{"compound": "Cu₂O(100) (native Cu oxide model, 5.6 bridging OH/nm²) vs. a-SiO₂ (4.1 OH/nm²)", "system": "initial uptake of HfCl4 after the inhibitor butylphosphonic acid (100 Pa; a layer with a one-molecule gap in each cell wherever it stays), precursor at 10 Pa", "method": "transition-state theory on HSE06-D3(BJ)//r2SCAN+rVV10 (no better than guessing on published processes)", "remark": "r2SCAN+rVV10 missed its lab check on sticking probabilities; first steps on ideal surfaces, not a film's selectivity; one patch of a glass that a learned potential made; the slab has a lower form; this approach missed its lab check on selectivity; uptake on SiO2 may be too high; uptake on oxidised Cu is rough", "decades of uptake selectivity, oxidised Cu over SiO₂, at 150 °C": -12.5, "decades of uptake selectivity, oxidised Cu over SiO₂, at 250 °C": -10.9, "decades of uptake selectivity, oxidised Cu over SiO₂, at 350 °C": -9.8}